Simulation summary

Formula	Space group	System	Method	Result
rhombohedral CuFe3Ni3	R3m	-	SevenNet-0 (machine-learned potential)	single-crystal elastic constant C44 31.62 GPa; polycrystalline Poisson's ratio ν (Hill average) 0.376; polycrystalline longitudinal sound velocity 4.814 km/s; speed of sound (shear waves, polycrystal) 2.145 km/s; elastic Debye temperature θD 324.6 K
rhombohedral MnAgF6	R-3	-	SevenNet-l3i5 (machine-learned potential)	single-crystal elastic constant C44 12.52 GPa; polycrystalline Poisson's ratio ν (Hill average) 0.286; polycrystalline longitudinal sound velocity 3.040 km/s; speed of sound (shear waves, polycrystal) 1.664 km/s; elastic Debye temperature θD 228.3 K
TiAg2Al	Fm-3m	on the lattice of TiCu2Al	HSE06	single-crystal elastic constant C44 152.2 GPa; polycrystalline Poisson's ratio ν (Hill average) 0.396
tetragonal BeCu2GeS4	I-4	-	PET-OMat-S (machine-learned potential)	single-crystal elastic constant C44 54.50 GPa; polycrystalline Poisson's ratio ν (Hill average) 0.283; polycrystalline longitudinal sound velocity 5.821 km/s; speed of sound (shear waves, polycrystal) 3.200 km/s; elastic Debye temperature θD 409.2 K
hexagonal ZrCuAl	P-62m	-	PET-OMAD-S (machine-learned potential)	single-crystal elastic constant C44 90.86 GPa; polycrystalline Poisson's ratio ν (Hill average) 0.262; polycrystalline longitudinal sound velocity 5.754 km/s; speed of sound (shear waves, polycrystal) 3.266 km/s; elastic Debye temperature θD 427.2 K
tetragonal Na2SiMoN4	I-4	on the lattice of Na2GeMoN4	PET-OMat-S (machine-learned potential)	single-crystal elastic constant C44 65.87 GPa; polycrystalline Poisson's ratio ν (Hill average) 0.195; polycrystalline longitudinal sound velocity 6.379 km/s; speed of sound (shear waves, polycrystal) 3.927 km/s; elastic Debye temperature θD 529.1 K
CsScS2	R-3m	-	MACE-MPA-0 (machine-learned potential)	single-crystal elastic constant C44 26.76 GPa; polycrystalline Poisson's ratio ν (Hill average) 0.237; polycrystalline longitudinal sound velocity 4.619 km/s; speed of sound (shear waves, polycrystal) 2.712 km/s; elastic Debye temperature θD 301.1 K
tetragonal AlW4Mo5	P4/mmm	-	MACE-MPA-0 (machine-learned potential)	single-crystal elastic constant C44 101.9 GPa; polycrystalline Poisson's ratio ν (Hill average) 0.318; polycrystalline longitudinal sound velocity 5.670 km/s; speed of sound (shear waves, polycrystal) 2.928 km/s; elastic Debye temperature θD 389.6 K
tetragonal ordered CuAl0.5In2.5P2S2	I-42m	-	MACE-MPA-0 (machine-learned potential)	single-crystal elastic constant C44 38.69 GPa; polycrystalline Poisson's ratio ν (Hill average) 0.320; polycrystalline longitudinal sound velocity 4.921 km/s; speed of sound (shear waves, polycrystal) 2.530 km/s; elastic Debye temperature θD 294.6 K
tetragonal Mn2Pd5Cu	I4/mmm	-	MACE-MPA-0 (machine-learned potential)	single-crystal elastic constant C44 88.50 GPa; polycrystalline Poisson's ratio ν (Hill average) 0.317; polycrystalline longitudinal sound velocity 4.732 km/s; speed of sound (shear waves, polycrystal) 2.449 km/s; elastic Debye temperature θD 331.2 K
rhombohedral Mg2Ir3Ga	R-3m	on the lattice of Mg2Co3Ga	SevenNet-l3i5 (machine-learned potential)	single-crystal elastic constant C44 21.65 GPa; polycrystalline Poisson's ratio ν (Hill average) 0.409; polycrystalline longitudinal sound velocity 5.226 km/s; speed of sound (shear waves, polycrystal) 2.046 km/s; elastic Debye temperature θD 286.2 K
tetragonal CoNiCu6	P4/mmm	-	PET-OMat-S (machine-learned potential)	single-crystal elastic constant C44 88.77 GPa; polycrystalline Poisson's ratio ν (Hill average) 0.341; polycrystalline longitudinal sound velocity 5.025 km/s; speed of sound (shear waves, polycrystal) 2.468 km/s; elastic Debye temperature θD 364.9 K